Calculated properties

* tetragonal RbNa<sub>2</sub> in P4/nmm: phonons alone in r2SCAN, at 300 K mean free path of electrons at 300 K in r2SCAN 13.6 nm
* Ca2N in R-3m: phonons alone in r2SCAN, at 300 K mean free path of electrons at 300 K in r2SCAN 34.1 nm
* Hf<sub>2</sub>AlC MAX phase in P6<sub>3</sub>/mmc: phonons alone in r2SCAN, at 300 K mean free path of electrons at 300 K in r2SCAN 11.5 nm
* TiBeSi in P63/mmc: phonons alone in r2SCAN, at 300 K mean free path of electrons at 300 K in r2SCAN 16.5 nm
* orthorhombic LiHo<sub>2</sub>Ni<sub>2</sub>B<sub>6</sub> in Cmmm: phonons alone in r2SCAN, at 300 K mean free path of electrons at 300 K in r2SCAN 9.8 nm
* cubic Ta<sub>2</sub>WMo in Fm-3m: phonons alone in r2SCAN, at 300 K mean free path of electrons at 300 K in r2SCAN 11.9 nm
* cubic Y<sub>3</sub>GaN in Pm-3m: phonons alone in r2SCAN, at 300 K mean free path of electrons at 300 K in r2SCAN 8.6 nm
* orthorhombic ZrGeSi in Cmcm: phonons alone in r2SCAN, at 300 K mean free path of electrons at 300 K in r2SCAN 15.2 nm
* orthorhombic Li<sub>2</sub>PtH<sub>3</sub> in Immm: phonons alone in r2SCAN, at 300 K mean free path of electrons at 300 K in r2SCAN 22.5 nm
* V2SnC MAX phase in P63/mmc: phonons alone in r2SCAN, at 300 K mean free path of electrons at 300 K in r2SCAN 4.6 nm
* orthorhombic YbYSn<sub>4</sub> in Amm2: phonons alone in r2SCAN, at 300 K mean free path of electrons at 300 K in r2SCAN 5.3 nm
* tetragonal LiMg<sub>3</sub>In<sub>2</sub> in P4/mmm: phonons alone in r2SCAN, at 300 K mean free path of electrons at 300 K in r2SCAN 14.7 nm
* NiAs-type ScTe: phonons alone in r2SCAN, at 300 K mean free path of electrons at 300 K in r2SCAN 4.8 nm
* Heusler Cu2HfAl in Fm-3m: phonons alone in r2SCAN, at 300 K mean free path of electrons at 300 K in r2SCAN 9.3 nm
* cubic LiMgPdSn in F-43m: phonons alone in r2SCAN, at 300 K mean free path of electrons at 300 K in r2SCAN 15.2 nm
* tetragonal Zr<sub>2</sub>Ag in I4/mmm: phonons alone in r2SCAN, at 300 K mean free path of electrons at 300 K in r2SCAN 7.2 nm
* hexagonal YMgPd in P-62m: phonons alone in r2SCAN, at 300 K mean free path of electrons at 300 K in r2SCAN 4.2 nm
* tetragonal SrIrSi in P4/nmm: phonons alone in r2SCAN, at 300 K mean free path of electrons at 300 K in r2SCAN 9.5 nm
* tetragonal La<sub>4</sub>PSe<sub>3</sub> in I4/mmm: phonons alone in r2SCAN, at 300 K mean free path of electrons at 300 K in r2SCAN 8.5 nm
* trigonal CsCaAuHg<sub>3</sub> in P3m1: phonons alone in r2SCAN, at 300 K mean free path of electrons at 300 K in r2SCAN 4.4 nm
* cubic Li<sub>2</sub>LaSn in Fm-3m: phonons alone in r2SCAN, at 300 K mean free path of electrons at 300 K in r2SCAN 6.1 nm
* TiV4B4P3 in P-6m2: phonons alone in r2SCAN, at 300 K mean free path of electrons at 300 K in r2SCAN 11.8 nm
* hexagonal YbCuBi in P6<sub>3</sub>mc: phonons alone in r2SCAN, at 300 K mean free path of electrons at 300 K in r2SCAN 21.2 nm
* tetragonal Ba<sub>2</sub>PtH<sub>4</sub> in I4/mmm: phonons alone in r2SCAN, at 300 K mean free path of electrons at 300 K in r2SCAN 7.4 nm
* La3AsBr3 in Pm-3m: phonons alone in r2SCAN, at 300 K mean free path of electrons at 300 K in r2SCAN 5.4 nm
* trigonal NaSrAg<sub>2</sub>As<sub>2</sub> in P-3m1: phonons alone in r2SCAN, at 300 K mean free path of electrons at 300 K in r2SCAN 11.6 nm
* WAlB MAB phase: phonons alone in r2SCAN, at 300 K mean free path of electrons at 300 K in r2SCAN 12.8 nm
* cubic YMgHgCd in F-43m: phonons alone in r2SCAN, at 300 K mean free path of electrons at 300 K in r2SCAN 13.1 nm
* ZrNiBe4 in P-6m2: phonons alone in r2SCAN, at 300 K mean free path of electrons at 300 K in r2SCAN 6.5 nm
* orthorhombic YThB<sub>4</sub>C<sub>2</sub> in Pmm2: phonons alone in r2SCAN, at 300 K mean free path of electrons at 300 K in r2SCAN 8.6 nm
* TiCoRhBe in F-43m: phonons alone in r2SCAN, at 300 K mean free path of electrons at 300 K in r2SCAN 64.3 nm
* RbCu4Se3 in P4/mmm: phonons alone in r2SCAN, at 300 K mean free path of electrons at 300 K in r2SCAN 3.9 nm